First-principles data

zinc-blende AlP (F-43m), interstitial H | DD-RSH-CAM | d_min(H–P), q = +1: 1.43 Å | d_min(H–Al), q = -1: 1.90 Å
In4AsP3 (P-43m, #215), interstitial H atom (H_i), an ordered alloy | HSE06 | d_min(H–P), q = +1: 1.44 Å
zinc-blende GaP (F-43m), interstitial H | DD-RSH-CAM | d_min(H–P), q = +1: 1.42 Å | d_min(H–Ga), q = -1: 1.75 Å